DFT results

HSE06 hybrid DFT gives a neutral Cd-on-Hg antisite (site 1 of 3) in MgCdHg6S8 (P-42m) (32-atom cell, from the pure elements) a formation energy of -1.07 eV.

r2SCAN meta-GGA predicts that a neutral missing P atom (v_P) (site 3 of 5) in Ga₆NP₅ (P3m1) (48-atom supercell, referenced to the pure elements) has a formation energy of 3.28 eV.

MS-B86bl predicts that a neutral Ti vacancy (next to 6 N) in Ti3CN2 (P4/nmm) (48-atom cell, from the pure elements) (remark: doubtful: it includes the strain energy of another functional's geometry) has a formation energy of 3.24 eV.

DFT (PBEsol) predicts that a neutral missing Ti atom (v_Ti) (site 2 of 2) in ordered Hf₀.₂Ti₀.₈C (R3̄m) (40-atom supercell, referenced to the pure elements) has a formation energy of 9.51 eV.

MACE-MPA-0 (machine-learned potential) gives a neutral missing Sr atom (v_Sr) (site 2 of 3) in ordered Sr₄.₅Ca₀.₅Si₃ (C2/m) (32-atom supercell, referenced to the pure elements) a formation energy of 1.71 eV.

PET-OMat-S (machine-learned potential) gives a neutral Nb-on-Rh antisite (next to 12 Rh) in NbRh7 (Fm-3m) (32-atom cell, Nb-rich) a formation energy of -2.05 eV.

MACE-MPA-0 (machine-learned potential) predicts that neutral antisite Ga on the Te sublattice (Ga_Te) (site 1 of 6) in In₆GaTe₆Se (Cm) (42-atom supercell, referenced to the pure elements) has a formation energy of 0.53 eV.

PET-OMat-S (machine-learned potential) predicts that a neutral B interstitial (Bᵢ) in CsZn₂BO₃Cl₂ (R32) (36-atom supercell, referenced to the pure elements) has a formation energy of 3.15 eV.

r2SCAN meta-GGA gives a neutral B vacancy in CaPt3PdB (P6/mmm) (36-atom cell, from the pure elements) a formation energy of 1.06 eV.

r2SCAN+rVV10 gives a neutral missing S atom (Va_S) (next to 2 Re and 1 V) in V₂ReMoS₈ (Pmm2) (24-atom supercell, referenced to the pure elements) a formation energy of 3.18 eV.

PET-OMAD-S (machine-learned potential) gives a neutral missing Ga atom (v_Ga) (site 1 of 2) in InGa₃P₂As₂ (Amm2) (32-atom supercell, referenced to the pure elements) a formation energy of 3.41 eV.

DFT-LDA gives a neutral Zr vacancy in LiZrRhPb (F-43m) (32-atom cell, from the pure elements) a formation energy of 2.23 eV.

r2SCAN meta-GGA gives a neutral missing C atom (v_C) (next to 3 Nb and 3 W) in Nb₂WAlC₂ (P6₃mc) (48-atom supercell, referenced to the pure elements) a formation energy of 0.51 eV.

HSE06 hybrid DFT predicts that a neutral Y vacancy in YFeC (P42/mmc) (24-atom cell, from the pure elements) (remark: doubtful: it includes the strain energy of another functional's geometry) has a formation energy of 6.30 eV.

PET-OMat-S (machine-learned potential) predicts that a neutral Y interstitial in YCu3Al2 (P6/mmm) (54-atom cell, from the pure elements) (remark: doubtful) has a formation energy of 1.01 eV.

r2SCAN meta-GGA gives a neutral missing Si atom (v_Si) (site 3 of 3) in ordered Sn₀.₃₇₅Ge₀.₂₅Si₀.₃₇₅ (P3m1) (32-atom supercell, referenced to the pure elements) a formation energy of -0.13 eV.